Simulation summary

Crystal & Space group & Case & Method & Remark & Result & observed \\
\hline
Rb$_{5}$Hg$_{19}$ & I4/m, No. 87 & - & r2SCAN & - & lattice constant a 11.83 Å; lattice constant c 10.88 Å & a = 11.561, c = 10.51 Å (defect BaAl4 type, tetragonal) \\
As$_{2}$SSe$_{2}$ & R$\bar{3}$m, No. 166 & - & r2SCAN+D3(BJ) & - & volume 22.0 Å³/atom & - \\
CoPd2CuO & P4/mmm & - & SevenNet-0 (machine-learned potential) & - & volume 12.2 Å³/atom & - \\
Au$_{12}$CuIn$_{3}$ & Amm2, No. 38 & neutral Au monovacancy (site 1 of 7), pure-element reservoirs, 32-atom supercell & PBEsol & - & defect formation energy 0.62 eV & - \\
BiTeS(010) surface & C2/m, No. 12 & t$_{film}$ = 8.5 Å & r2SCAN & doubtful: it includes the strain energy of another functional's geometry & surface energy 0.33 J/m2 & - \\
TlOCl & - & substitutional S impurity at the Cl site in a sheet, on 1 of 8 sublattice sites & r2SCAN & doubtful & electron affinity 6.70 eV & - \\
W$_{2}$Cu$_{3}$Pt$_{9}$Ni$_{2}$ & Fmm2, No. 42 & - & EAM (force field) & - & volume 14.0 Å³/atom & - \\
AlS & Fm$\bar{3}$m, No. 225 & - & LDA & - & density of states within about 0.4 eV of the Fermi level 0.383 states/eV per atom & - \\
LiBaP(11$\bar{2}$0) surface & P6$_{3}$/mmc, No. 194 & t$_{film}$ = 11.2 Å & HSEsol & - & computed band gap 1.26 eV & - \\
Si & - & - & EV93 & - & computed widest gap near the Fermi level 0.926 eV; computed gap between filled and empty levels 0.926 eV & band gap = 1.09 eV (pure) \\
Ru$_{3}$PtPd$_{2}$Si$_{3}$ & Pm, No. 6 & substitutional Pb impurity at the Pt site, on 1 of 4 sublattice sites & BEEF-vdW & - & density of states within about 0.4 eV of the Fermi level 0.704 states/eV per atom & - \\
CaCd$_{3}$Zn$_{2}$N$_{2}$As$_{2}$ & Pm, No. 6 & - & PBEsol & - & volume 17.8 Å³/atom & - \\
Y$_{8}$GeAs$_{3}$Te$_{3}$ & R$\bar{3}$m, No. 166 & neutral Y monovacancy (6-fold site), pure-element reservoirs, 30-atom supercell & PET-OMat-S (machine-learned potential) & - & defect formation energy 2.71 eV & - \\
CsKNa$_{2}$Te$_{2}$ & C2/m, No. 12 & substitutional Pb impurity at the Na site, on 1 of 8 sublattice sites & PBEsol & - & lattice constant a 9.240 Å; lattice constant b 5.324 Å; lattice constant c 9.055 Å; mean distance from the doped site to its 7 nearest neighbours 3.476 Å; change in volume per atom 2.054 % & - \\
MgV$_{2}$O$_{2}$F$_{8}$ & C2/m, No. 12 & 2D form, 1-layer & HISS & - & computed band gap 6.47 eV & - \\
PtAgBi2 & P-3m1 & Sb substituting for Bi, 1 in 18 & AM05 & - & density of states within about 0.4 eV of the Fermi level 0.380 states/eV per atom & - \\
MgCd3Zn2Te3Se3 & Cm & - & MACE-MPA-0 (machine-learned potential) & - & energy of formation -0.64 eV/atom & - \\
monoclinic InNbO$_{4}$ & - & substitutional Pd impurity at the In site, on 1 of 4 sublattice sites & HSE06 & - & lattice constant a 4.812 Å; lattice constant b 5.787 Å; lattice constant c 5.112 Å; mean distance from the doped site to its 6 nearest neighbours 2.104 Å; change in volume per atom -1.269 % & - \\
Ta4Ir & I4/m & (100) surface, 10.7 Å film & r2SCAN & - & work function 3.83 eV & - \\
Ta$_{2}$Sn$_{3}$Se$_{10}$ & P$\bar{1}$, No. 2 & substitutional Bi impurity at the Sn site (site 1 of 2), on 1 of 6 sublattice sites & r2SCAN+D3(BJ) & - & substitution energy 0.70 eV & - \\
Zr$_{4}$PN$_{2}$ & Cmcm, No. 63 & substitutional O impurity at the N site, on 1 of 8 sublattice sites & HSE06 & - & substitution energy -1.30 eV & - \\
YPt$_{2}$Sn & - & film with its surfaces parallel to the (10$\bar{1}$0) planes, about 12 Å thick, with palladium in place of the outermost platinum & r2SCAN & - & work function 3.46 eV & - \\
TaH$_{2}$ & - & film with its surfaces parallel to the (111) planes, thickness ≈ 10 Å & r2SCAN & doubtful: the average over energy may be far from the value at the Fermi level itself, and can even change the other way & density of states within about 0.2 eV of the Fermi level 0.443 states/eV per atom & - \\
hexagonal U$_{2}$N$_{3}$(10$\bar{1}$1) surface & - & t$_{film}$ = 8.3 Å & PBEsol & - & net moment 0.58 μB/atom & - \\